Compound, Symmetry, Case, Theory, Remark, Result
Gd-doped wurtzite AlN with Gd on 33.3% of cation sites, -, "(0001) film at 0% biaxial strain, one quasi-random Al32Gd16N48 cell", LDA, not checked against measurements, lattice parameter a 3.327 angstrom; lattice parameter c 5.176 angstrom
ZnCl₂ on Rh(111), -, -, r²SCAN+rVV10//rev-vdW-DF2, "the same calculation in rev-vdW-DF2 missed its lab check on binding energies; some starts fell apart, so it may be short-lived; the slab's lower magnetic state isn't used", harmonic Gibbs free energy of adsorption at 10 Pa and 200 °C -1.12 eV; harmonic Gibbs free energy of adsorption at 10 Pa and 300 °C -0.89 eV; harmonic Gibbs free energy of adsorption at 10 Pa and 400 °C -0.66 eV
gaseous NsBu2⁺, -, "singlet, rearranged, cation of: di-sec-butylaminyl radical", ωB97X-D3(BJ), -, N Hirshfeld charge -0.02 e
"monoclinic HfO₂, space group P21/c, with Te substituted on 3.12% of the cation sublattice", -, "stress-free, one quasi-random Hf31TeO64 cell", r²SCAN+rVV10, not checked against measurements, mean optical dielectric constant 4.64
"dissociative (e,2e) ionization of gas-phase Ru(OH) to Ru⁺ and neutral OH", -, -, r²SCAN-D4//ωB97X-D3(BJ), not checked against measurements; an atom's spin-orbit lowering may be too small, thermochemical reaction threshold ΔE(0 K) 10.86 eV
amorphous InGaZnO4 of low density (5.53 g/cm³), -, "Ga atom (bonded to 4 O; 3.61 Å from the defect) at an O vacancy holding one H (charge -1; as H on metal; the missing O was bonded to 3 In and 1 Zn; nearest metals In at 1.7 Å, Zn at 2.0 Å, In at 2.5 Å, In at 2.7 Å and In at 2.8 Å)", r²SCAN, "such values missed their lab check; a learned potential made the glass; it may ionize in a larger cell; metals trap two of the electrons, and in HSE06 such forms are almost never as stable as charge +1", C_Q(⁷¹Ga) 13.4 MHz; quadrupolar asymmetry 0.81
trimethylaluminium on clean Cu(100), -, "coverage 0.99 per nm², intact", RPA@PBEsol//r²SCAN+rVV10, "not checked against measurements; counts from the monomer, though the vapour can be largely dimers", E_ads (negative for stable adsorption) -0.67 eV
"partially Br-substituted Si(111):H (one H per top Si atom, 5.2 H nm⁻² exchanged for Br)", -, 1.15 nm² cell, r²SCAN+rVV10, from a provisional projection, mean Br-Si ICOHP for added Br bonded to 1 Si -6.23 eV; average Br–Si ICOBI of added Br atoms coordinated to 1 Si 0.92
interstitial Sn inside the layer in free-standing monolayer 1T-SnSe2, -, -, HSE06, depends on the cell's size; the same atoms are lower as another defect; not checked against measurements, E_form of the neutral defect relative to bulk α-Sn 1.10 eV; formation energy at q = 0 under tin-rich conditions 1.10 eV; formation energy at q = 0 under selenium-rich conditions 2.32 eV
bare β-Si3N4(0001), -, "Hf atom (bonded to 4 Cl, and to 3 N of the surface) of intact adsorbed HfCl4, coverage 0.67 per nm²", HSE06 ΔSCF on r²SCAN+rVV10 geometries, "its lab check passed, but had no case like this; the surface is metastable, as it has a lower form; partly dissociated, with a bond stretched by over 18%; its calibration, in a metal, may not carry over; less sure, as electrons probably drifted into a level that the hole pulls down; less sure for a transition metal in a compound", Hf 4f7/2 XPS binding energy referred to the vacuum level of the surface before adsorption and calibrated to a single measured peak 22.55 eV
free-standing (110) film of 7 cation layers cut from zinc blende (F-43m) ZnO, -, "indexed on a 4.5 × 4.5 × 4.5 Å cell, bare", r²SCAN on r²SCAN+rVV10 geometries, not checked against measurements, E_surf (mean of both faces) 1.16 J/m^2; energy relative to bulk wurtzite (P63mc) 319.0 meV per cation; energy of the crystal that it was cut from relative to the bulk wurtzite (P63mc) phase 17.6 meV per cation; magnitude of the vacuum-level step across the film 0.00 eV
amorphous SiO₂ surface with an OH density of 4.1 nm⁻², -, "reaction O-H* + Ru(acac)3 → O-Ru(acac)2* + Hacac (Ru(acac)3 = tris(acetylacetonato)ruthenium) at a full inhibitor layer of (dimethylamino)trimethylsilane (bound by SiMe3(NMe2) + H* → SiC3H9* + C2H7N; 2.8 per nm²), less one molecule per cell,, 1.45 nm² cell", rev-vdW-DF2//r²SCAN+rVV10, not checked against measurements; one patch of a glass that a learned potential made; the slab has a lower form, "reaction energy before product desorption, relative to the separated reactants 0.36 eV; overall reaction energy, separated reactants to separated products 0.63 eV"
"Si0.5Ge0.5(100)-(2×1), with one F on each dimer atom", -, "etch step (*Si)2GeF2 + F(g) → (*Si)GeF3 + *Si• (F• breaking the Ge-Si back bond, from the Ge side; once the site has reacted with 1 F2), at a site where one Ge atom starts bonded to F at 1.72, F at 1.77, Si at 2.39, Si at 2.40 Å, 1.22 nm² cell", rev-vdW-DF2//r²SCAN+rVV10, r2SCAN+rVV10 missed its lab check on barriers; a barrierless path may exist; a lower path may exist; its electronic state is in doubt; one random arrangement of the alloy; semilocal DFT tends to lower or remove radicals' barriers; the etchant has already bound at the start; the path was followed in a higher electronic state; the saddle may be that of another motion, activation barrier from the start of the path 0.35 eV
hydroxylated monoclinic HfO₂(-111) (2.3 terminal OH and 2.3 bridging OH per nm²) with adsorbed SiH₃Cl, -, "coverage 0.76 per nm², reacted: split into SiH3 (on Hf and O) and Cl (on Hf), 1 Si-Cl bond opened", r²SCAN+rVV10, not checked against measurements; other products may be lower, adsorption energy of the reacted state relative to the gas-phase molecule (negative if exothermic) -1.84 eV
bare Ru(0001) surface, -, "reaction Ru(EtCp)2 → Ru(EtCp)* + EtCp* (Ru(EtCp)2 = bis(ethylcyclopentadienyl)ruthenium), 1.01 nm² cell, gas at 10 Pa", transition-state theory on optB88-vdW//r²SCAN+rVV10, r2SCAN+rVV10 missed its lab check on sticking probabilities; a higher saddle may lie on the way; a structure isn't fully relaxed; crowded by its periodic images; the adsorbed molecule has a nearly broken bond; with estimated vibrations, "common logarithm of the net per-site reaction rate in s⁻¹ at 150 °C, competition from other reactions ignored -2.5; common logarithm of the net per-site reaction rate in s⁻¹ at 250 °C, competition from other reactions ignored 0.4; common logarithm of the net per-site reaction rate in s⁻¹ at 350 °C, competition from other reactions ignored 2.4; common logarithm of the net per-site reaction rate in s⁻¹ at 450 °C, competition from other reactions ignored 3.7"
bare Mo(110) surface, -, "reaction C4H10N* → C4H9N + H* at a full inhibitor layer of butylamine (bound by BuNH2 → C4H10N* + ½ H2; 5.9 per nm²), 1.54 nm² cell", r²SCAN+rVV10, -, d_TS(C–H) of the bond cleaved in the reaction 1.73 angstrom; TS imaginary frequency (lower bound) 981 cm⁻¹
unsupported (001) nanosheet comprising 2 cationic layers of orthorhombic Pca21-Hf₀.₅Zr₀.₅O₂, -, "polar axis c, Hf and Zr in alternate planes, 1×2 cell, with 1 × (O²⁻ added on the positive face and O²⁻ taken off on the negative face) per 53 Å² cell, faces named by its polarization as cut", one-shot HSE06 on r²SCAN+rVV10 orbitals and geometries, not checked against measurements, "bulk energy difference ΔE, parent phase minus monoclinic (P21/c) phase 66.7 meV per cation"
SiI₃OCH(CH₃)₂/C54-TiSi₂(111) (Si-terminated), -, -, RPBE//rev-vdW-DF2, the same calculation in rev-vdW-DF2 missed its lab check, "adsorption energy (negative values indicate binding) 0.42 eV; formation energy relative to CH₄(g), H₂O(g), SiH₄(g), HI(g) and H₂(g) 0.59 eV"
the gas-phase dissociative electron attachment e⁻ + SiMe2(OEt)2 → SiMe2(OEt)⁻ + OEt, -, -, PBE0-D3(BJ)//ωB97X-D3(BJ), not checked against measurements; a structure keeps a stray imaginary mode, thermochemical reaction threshold ΔE(0 K) 4.02 eV
PH₃ on the bare MgO(100) surface, -, "coverage 0.71 per nm², intact", r²SCAN+rVV10, -, net charge of the adsorbed species by Bader partitioning -0.03 e; adsorption-induced vacuum level shift -0.18 eV
zinc-blende GaP, F-43m, "hydrogen–magnesium defect pair (Hᵢ–Mg_Ga), in its lowest form at each charge", HSE06, the pair may not be bound; not checked against measurements, "ε(0/-2) − E_VBM at ΔV/V = -1.5% (hydrostatic) 1.778 eV; ε(0/-2) − E_VBM at ΔV/V = +1.5% (hydrostatic) 1.824 eV; CTL (0/-2) from the valence band edge at +1% strain, [110] uniaxial loading, most favourable orientation 1.770 eV"
intermetallic Pt₂Al₃, P-3m1, substitutional Pt on the Al sublattice paired with a single Al vacancy, r²SCAN, this method missed its lab check on diffusion in compounds; its lowest form is 2 × Al vacancy plus Pt interstitial, "defect formation energy (effective), E_f^eff, for the on-stoichiometry crystal at 300 °C 4.09 eV"
SrZrO₃ crystallized in a perovskite lattice, -, "(111) film at -2% biaxial strain, space group P21/c, pseudocubic axes a ≤ b ≤ c", PBEsol on r²SCAN+rVV10 geometries, this method missed its lab check, high-frequency dielectric constant along a 4.65; ε_∞ along b 4.68; ε_∞ (E ∥ c) 4.68
intermetallic Ca₅Hg₃, I4/mcm, r2SCAN structure, HSE06, -, "specific Sharvin conductance, (001) plane 0.379 ×10¹⁵ S/m²; specific Sharvin conductance, (100) plane 0.305 ×10¹⁵ S/m²; specific Sharvin conductance, (110) plane 0.322 ×10¹⁵ S/m²; specific Sharvin conductance, (101) plane 0.338 ×10¹⁵ S/m²; specific Sharvin conductance, (111) plane 0.337 ×10¹⁵ S/m²"
gaseous PtF3, -, -, PBE0-D3(BJ), -, μ_D 2.73 D; E_HOMO -9.05 eV; calculated HOMO-LUMO gap (E_LUMO − E_HOMO) 3.09 eV; E_ZPE 15.2 kJ mol⁻¹; S°(298 K) 322 J/(mol K)
gas-phase dissociative ionization e⁻ + SiMe2(SMe) → SiMe2⁺ + SMe + 2 e⁻, -, -, r²SCAN-D4//ωB97X-D3(BJ), not checked against measurements, thermochemical reaction threshold ΔE(0 K) 10.41 eV
excess nitrogen atom in a-Ta₃₆Si₁₄N₅₀, -, "in one cell, at the highest saddle of the easiest endless path, with nearby atoms Si 1.66, Ta 2.03, Ta 2.05 Å away", r²SCAN, a learned potential made the glass, AIM charge of N -1.83 e; estimated nitrogen partial volume v_N 13.5 Å^3; greatest distance moved by a host atom (one of the silicon atoms) 0.64 angstrom
Rh atom inserted into amorphous Ni₅₀Ta₅₀, -, "relaxed from the largest voids, mean over sites", r²SCAN, not checked against measurements; a learned potential made the glass; other atoms move most in some hops, solution energy at the transition state of the lowest-barrier hop (bulk Rh reference) 1.17 eV
noncentrosymmetric orthorhombic Pca2₁ polymorph of ZrO₂, -, "(111) film at 0% biaxial strain, single domain, axis 1 the long one and 3 along the polarization as counted from fluorite", r²SCAN+rVV10, not checked against measurements, "d33,eff of a clamped film along the film normal -2.36 pm/V"
Ge (Fd-3m) with As on 1.56% of the Ge sites (6.8×10²⁰ cm⁻³), -, "periodic array of neutral dopants, at the undoped r2SCAN lattice, no spin-orbit coupling, conduction band edge taken at L", r²SCAN, the same calculation in HSE06 missed its lab check; the band edge that is followed isn't the host's outermost in this method, "calculated electron-induced band gap change in the pristine host (jellium model, equal carrier density) -0.007 eV"
the gas-phase dissociation Co(allyl)(CO) → Co(CO) + allyl, -, -, r²SCAN-D4//ωB97X-D3(BJ), not checked against measurements, ΔE_diss(0 K) 2.69 eV
titanium silicide Ti₅Si₃, P6₃/mcm, silicon monovacancy (V_Si), PBEsol + transition-state theory with r²SCAN vibrations, the same calculation in r2SCAN missed its lab check on diffusion in compounds, "log10(D_defect,c / cm² s⁻¹) at 300 °C -20.5"